First-principles data

Si2CN4 [Aea2] was studied in HSEsol, where its calculated direct gap E_g,dir equals 5.772 eV.